Calculated properties

PBE0-D3(BJ)//ωB97X-D3(BJ) gives the gas-phase dissociative ionization e⁻ + GeMeCl2 → GeCl2⁺ + CH3 + 2 e⁻ (remark: not checked against measurements) a 0 K thermochemical threshold energy of 11.34 eV.
CCSD(T)//ωB97X-D3(BJ) predicts that the gas-phase dissociative electron attachment e⁻ + AlCl(OSiH3) → AlCl + SiH3O⁻ (remark: not checked against measurements) has a 0 K thermochemical threshold energy of 0.48 eV.
r²SCAN-D4//ωB97X-D3(BJ) gives the gas-phase dissociative ionization e⁻ + Ru(allyl)Br(CO) → Ru(allyl)(CO) + Br⁺ + 2 e⁻ (remark: not checked against measurements) a 0 K thermochemical threshold energy of 15.48 eV.
r²SCAN-D4//ωB97X-D3(BJ) predicts that the gas-phase dissociative electron attachment e⁻ + RuMe → Ru + CH3⁻ (remark: not checked against measurements; an atom's spin-orbit lowering may be too small) has a 0 K thermochemical threshold energy of 2.36 eV.
CCSD(T)//ωB97X-D3(BJ) gives the gas-phase electron–CoF(CO) collision process yielding the Co(CO)⁺ fragment ion, a neutral F atom and 2 free electrons (remark: not checked against measurements) a 0 K thermochemical threshold energy of 12.51 eV.
r²SCAN-D4//ωB97X-D3(BJ) predicts that the gas-phase ion-pair formation e⁻ + Hacac → CH3CCHC(O)CH3⁺ + OH⁻ + e⁻ (parent molecule: acetylacetone (enol)) (remark: not checked against measurements) has a 0 K thermochemical threshold energy of 10.83 eV.
PBE0-D3(BJ)//ωB97X-D3(BJ) predicts that the gas-phase dissociative electron attachment e⁻ + WF6(NMe3) → WF5(NMe3)⁻ + F (remark: not checked against measurements) has a 0 K thermochemical threshold energy of 2.13 eV.
CCSD(T)//ωB97X-D3(BJ) predicts that the gas-phase ion-pair formation e⁻ + AlH3(NH3) → AlH3⁻ + NH3⁺ + e⁻ (remark: not checked against measurements) has a 0 K thermochemical threshold energy of 10.89 eV.
r²SCAN-D4//ωB97X-D3(BJ) predicts that the gas-phase dissociative electron attachment e⁻ + SeMe(CF3) → SeMe⁻ + CF3 (remark: not checked against measurements) has a 0 K thermochemical threshold energy of 0.95 eV.
ωB97M-V//ωB97X-D3(BJ) gives the gas-phase dissociative ionization e⁻ + HfCp2F2 → HfCpF2⁺ + Cp + 2 e⁻ (remark: not checked against measurements) a 0 K thermochemical threshold energy of 10.74 eV.
B2GP-PLYP-D3(BJ)//ωB97X-D3(BJ) predicts that the gas-phase dissociative ionization e⁻ + Cu(OtBu) → Cu⁺ + OtBu + 2 e⁻ (remark: not checked against measurements) has a 0 K thermochemical threshold energy of 10.54 eV.
ωB97M-V//ωB97X-D3(BJ) gives the gas-phase dissociative ionization e⁻ + Mo(NtBu)Br2 → Mo(NtBu)Br + Br⁺ + 2 e⁻ (remark: not checked against measurements) a 0 K thermochemical threshold energy of 15.28 eV.